Simulation summary

## YIrSi (Pnma), (010) surface, 4.2 Å film
r²SCAN+SOC results
density of states within about 0.2 eV of the Fermi energy: 0.689 states/eV per atom

## clinopyroxene CaFeGe2O6(001), 5.2 Å thick film
r2SCAN results
E_vac − E_CBM: 3.68 eV